Computed values

At the DFT-PBEsol level, cubic Cu₄AuU [F4̄3m] (uniaxial strain ∥ [001]: +0.8%) (remark: not the ground state; doubtful: a reported test of magnetic order or of stability may not show what is said of it) shows a highest spin moment of any atom of 0.000 μB.
According to WC, cubic BaRbP [F4̄3m] has an optical transition energy (median) of 3.247 eV.